First-principles data

At the perturbation theory (r2SCAN) level, TaRe5Te8 [P1] (temperature: 600, bands: hse06, carriers: holes, doping: 19) shows an electronic permittivity, as AMSET was given it of 15.8.
According to Boltzmann equation in r2SCAN, PtSbAs [P2₁3, cubic] (temperature: 300) has a mean lattice thermal conductivity at 300 K by the Boltzmann equation in r2SCAN of 17.99 W/(m K), a lattice thermal conductivity in its worst direction at 300 K by the Boltzmann equation in r2SCAN of 17.99 W/(m K), a ratio of the best direction's lattice thermal conductivity to the worst's at 300 K by the Boltzmann equation in r2SCAN of 1.00, a mean width of the phonons, as a share of their frequency, at 300 K by the Boltzmann equation in r2SCAN of 0.29 % and a share of the lattice thermal conductivity that is tunnelling between modes at 300 K by the Boltzmann equation in r2SCAN of 0.31 %.
At the Meep, on r2SCAN with the gap of HSE06 level, Li2ZrN2 [P-3m1] shows a wire-grid extinction ratio at 193 nm of 30.4 dB and a wire-grid transmittance at 193 nm of 26 %.
According to r2SCAN+D4, α-MoO₃ [Pnma, orthorhombic] has a bulk modulus of 54 GPa.